DFT results

- TaWGeSi₃ (space group P4mm), +1.6% biaxial strain in the (100) plane, other dimensions held: DFT (PBEsol) density of states N(E) averaged over approximately EF ± 0.2 eV 0.243 states/eV per atom, elastic strain energy 10.54 meV/atom, mean in-plane stress σ∥ (positive = tensile) 7.157 GPa